TaPt2 [Fd-3m] by r²SCAN → D_calc 19.25 g/cm^3, average nearest-neighbor distance 2.741 Å, a-axis length 7.331 Å, ⟨d⟩ from the Pt site to its 6 NNs 2.592 Å
Au₃Cd₄ [Immm, orthorhombic] by r²SCAN → D_calc 12.79 g/cm^3, average nearest-neighbor distance 2.913 Å, a-axis length 3.544 Å, lattice parameter b 3.546 Å, c-axis lattice parameter 21.49 Å, ⟨d⟩ from the Cd site to its 12 NNs 3.065 Å